DFT results

Calculations on monoclinic TiSn2Se6 (titanium tin selenide) in C2/m (uniaxial strain ε = -1.2% along [010]) with rVV10 yield a volume per atom of 26 Å³/atom. Calculations on tetragonal intermetallic PtCdAg2 in P4mm with r2SCAN+SOC yield a volume per atom of 17 Å³/atom. With DFT-PBEsol, we obtain for hexagonal Hf4AsSnN2 in P-6m2 a volume per atom of 16 Å³/atom. With DFT-r2SCAN, we obtain for tetragonal intermetallic CaMgGa3 in I-4m2 a volume per atom of 21 Å³/atom. Calculations on hexagonal intermetallic SrCu2Al9 in P6/mmm with rMS-RPBEl yield a volume per atom of 19 Å³/atom. Calculations on trigonal Ga4P3As in P3m1 ((11-20) in-plane biaxial strain of -0.5%) with DFT-PBEsol yield a volume per atom of 21 Å³/atom. With DFT-r2SCAN, we obtain for rhombohedral BaBiAsB2O7 in R3 a volume per atom of 14 Å³/atom. Calculations on tetragonal calcium magnesium dioxide in P4/nmm with DFT-r2SCAN yield a volume per atom of 13 Å³/atom. With DFT-HSE06, we obtain for cubic intermetallic ZrHfRu2 in Fm-3m a volume per atom of 17 Å³/atom. Calculations on K5H3F2 in C2/m with rev-vdW-DF2 yield a volume per atom of 20 Å³/atom. Calculations on rhombohedral MgPb4S5 (magnesium lead sulfide) in R3m with PET-OMAD-S (machine-learned potential) yield a volume per atom of 31 Å³/atom. With optB86b-vdW, we obtain for orthorhombic Ba2PtO4 (barium platinum oxide) in Pbam a volume per atom of 16 Å³/atom. With optB88-vdW, we obtain for Ti3Mo5 in Im-3m a volume per atom of 16 Å³/atom. Calculations on trigonal BaYPd2P2 (barium yttrium palladium phosphide) in P-3m1 with DFT (LDA) yield a volume per atom of 20 Å³/atom. With PET-OMAD-S (machine-learned potential), we obtain for rhombohedral Mg3Hg2Se5 (magnesium mercury selenide) in R3m a volume per atom of 27 Å³/atom. With OFR2, we obtain for ScZrIr2 in P4/mmm a volume per atom of 17 Å³/atom.